hydroxyl-terminated monoclinic HfO2(-111) with 2.3 terminal and 2.3 bridged OH per nm², band of the antisymmetric C-H stretch of CH2 bonded to two C (one mode per cell) at the reacting site after the step O-H* + Ru(EtCp)(dmpd) → O-Ru(EtCp)* + Hdmpd (dmpd = 2,4-dimethylpentadienyl), computational cell 1.3 nm² in area by rev-vdW-DF2 (remark: such values missed their lab check in r2SCAN+rVV10; the product may have lower forms) → harmonic vibrational frequency 2953 1/cm
bare amorphous Al2O3, surface O atom (bonded to 2 Al, and to Al of the adsorbate; level with the adsorbate-free surface's top heavy atom) beside intact adsorbed AlMe3, coverage 0.90 per nm² by PBEsol ΔSCF on r2SCAN+rVV10 geometries (remark: its lab check passed, but had no case like this; one small patch, and a learned potential made the glass; at best metastable, as a reacted form is lower) → O 1s core-level binding energy (CLBE, from the surface's pre-adsorption vacuum level, aligned to one measured peak) 536.79 eV, XPS chemical shift of O 1s from the substrate component -0.10 eV